{"formula": "ordered CdS0.5Se0.25Te0.25", "sg": "Cm, No. 8", "xc": "SevenNet-0 (machine-learned potential)", "remark": "without LO-TO splitting", "highest Γ-point phonon frequency [1/cm]": 228}
{"formula": "CaF2-type CoSi2", "xc": "PET-MAD-S 1.6 (machine-learned potential)", "remark": "without LO-TO splitting", "highest Γ-point phonon frequency [1/cm]": 305}
{"formula": "Th2Ga", "sg": "I4/mcm", "xc": "r2SCAN", "remark": "without LO-TO splitting", "highest Γ-point phonon frequency [1/cm]": 158}
{"formula": "ordered Sn0.5Ge0.5S0.5Te0.5", "sg": "R3m, No. 160", "case": "-1.2% (0001) biaxial strain", "xc": "PBEsol", "remark": "without LO-TO splitting", "highest Γ-point phonon frequency [1/cm]": 200}